DFT results

| crystal | case | method | remark | mean θ_tilt (tail axis to surface normal) [deg] |
|---|---|---|---|---|
| bare Ru(0001) | ordered monolayer of the phosphonic acid C18H39O3P (R-PO(OH)2 → RPO3* + H2, R = octadecyl), 4.54 molecules per nm², 2 per cell | rev-vdW-DF2 | this kind of calculation missed its lab check; such tilts were far too large | 40 |
| clean GaN(10-10) surface | ordered monolayer of the alcohol C8H18O (R-OH → RO* + H*, R = octyl, H* on a surface anion), 2-molecule cell, 4.06 molecules/nm² | rev-vdW-DF2 | this kind of calculation missed its lab check; such tilts were far too large | 46 |
| clean MgO(100) surface | ordered monolayer of the sulfonic acid C12H26O3S (R-SO3H → RSO3* + H*, R = dodecyl, H* on a surface anion), 2-molecule cell, 3.25 molecules/nm² | rev-vdW-DF2 | this kind of calculation missed its lab check; such tilts were far too large | 54 |
| bare tetragonal SrTiO3(001), TiO2-ended | ordered monolayer of the carboxylic acid C11H5F17O2 (R-COOH → RCOO* + H*, R = 1H,1H,2H,2H-perfluorodecyl, H* on a surface anion), 2-molecule cell, 2.2 molecules/nm² | rev-vdW-DF2 | this kind of calculation missed its lab check; such tilts were far too large | 58.5 |
| bare θ-TaN(0001), ending in Ta | ordered monolayer of the phosphonic acid C6H7O3P (R-PO(OH)2 → RPO3H* + ½ H2, R = phenyl), 2-molecule cell, 4.48 molecules/nm² | rev-vdW-DF2 | this kind of calculation missed its lab check; such tilts were far too large; a packing with broken molecules is lower, so the layer may not last | 3 |
| hydroxylated m-ZrO2(-111), 4.5 bridging OH groups per nm² | ordered monolayer of the silanetriol C12H28O3Si (O-H* + R-Si(OH)3 → O-Si(OH)2R* + H2O, R = dodecyl), 2-molecule cell, 4.51 molecules/nm² | rev-vdW-DF2 | this kind of calculation missed its lab check; such tilts were far too large; the silanes aren't cross-linked; includes a rearrangement of the surface | 39 |
| bare AlN(10-10) | ordered monolayer of the carboxylic acid C7HF5O2 (R-COOH → RCOO* + H*, R = pentafluorophenyl, H* on a surface anion), 4.32 molecules per nm², 2 per cell | rev-vdW-DF2 | this kind of calculation missed its lab check; such tilts were far too large | 21.5 |
| bare Cu(100) surface | ordered monolayer of the carboxylic acid C12H22O2 (R-COOH → RCOO* + ½ H2, R = undec-10-enyl), 2-molecule cell, 4.51 molecules/nm² | rev-vdW-DF2 | this kind of calculation missed its lab check; such tilts were far too large | 35 |